First-principles data

## H-transfer step N2H4(ad) + hfac(ad) → NH2NH(ad) + hfacH(ad) on the (111) facet of Ir, Hhfac: hexafluoroacetylacetone (enol), hfac: hexafluoroacetylacetonate
harmonic transition-state theory on optB88-vdW//rev-vdW-DF2 results
remark: the same calculation in rev-vdW-DF2 missed its lab check on barriers
lg(k_rev/s⁻¹) at 300 °C, site-normalised, unit coverages: 11.1

## gaseous MoClBr4⁺, singlet, cation of: tetrabromochloromolybdenum
PBE0-D3(BJ)//ωB97X-D3(BJ) results
remark: a ground state's spin is unsure
singlet–triplet electronic energy gap (E_T − E_S): 0.26 eV

## H diffusion away from the bulk at the Al-terminated Al3Ta(110) surface, 1.4 × 10¹⁴ H atoms/cm², migration from the most favorable site 2.15–4.3 Å deep to the most favorable one no deeper than 2.15 Å
RPBE on rescaled rev-vdW-DF2 geometries results
remark: not checked against measurements
overall energy barrier without zero-point correction: 0.34 eV

## the gas-phase dissociation InMeF2⁻ → InF2 + CH3⁻
ωB97M-V//ωB97X-D3(BJ) results
remark: not checked against measurements
D(0 K): 4.08 eV

## amorphous InGaZnO4, Zn atom (neighbours O at 1.96, 1.96, 2.08 and 2.20 Å; H at 1.75 Å; nearest metal Ga at 2.84 Å; 1.75 Å from the defect) at an O vacancy holding two H (charge +1; as two H on metals; the missing O was bonded to 1 Ga and 2 Zn; nearest metals Zn at 1.7 Å, Zn at 2.6 Å, Ga at 3.5 Å, Zn at 3.5 Å and Zn at 3.5 Å)
r2SCAN results
remark: a learned potential made the glass; this form is never the stable one in HSE06
l = 0 component of the spin population in the atom's PAW augmentation sphere: 0.008 electrons
atomic p spin population (PAW sphere): 0.024 electrons
spin-up minus spin-down d occupation in the atom's PAW sphere: 0.041 electrons

## gas-phase reaction e + NiPr → (CH3)2CN + H⁺ + 2e, parent molecule: isopropylnitrene
B2GP-PLYP-D3(BJ)//ωB97X-D3(BJ) results
remark: not checked against measurements
thermochemical threshold at 0 K: 14.69 eV

## non-crystalline In–Ga–Zn oxide with [In]:[Ga]:[Zn] = 2:2:1, O atom (bonded to 2 In, 1 Ga and 1 Zn at 1.87 to 2.33 Å), melt-quench model no. 4, without defects
r2SCAN results
remark: such values missed their lab check; a learned potential made the glass
electric quadrupole coupling constant C_Q of the O-17 nucleus: -2.54 MHz
η (EFG): 0.87

## solid phase of Cr(CO)6, molecular crystal, space group Pnma, Z = 4
r2SCAN+rVV10//rev-vdW-DF2 results
remark: the same calculation in rev-vdW-DF2 missed its lab check on differences between like compounds
ΔE_sub (static, no vibrations): 84.4 kJ/mol
ΔH_subl at T = 298 K: 79.6 kJ/mol